Simulation summary

compound & system & theory & Hirshfeld charge on the Mn atom [e] & Hirshfeld charge on the hydroxo ligand [e] & Hirshfeld charge on the acetylacetonato ligand [e] & Hirshfeld spin population on the Mn atom & Hirshfeld spin population on the hydroxo ligand & Hirshfeld spin population on the acetylacetonato ligand \\
\hline
gaseous Mn(OH)(acac)⁻ & quintet, anion of: (acetylacetonato)(hydroxo)manganese & ωB97X-D3(BJ) & 0.41 & -0.41 & -1.00 & 4.57 & 0.11 & -0.68 \\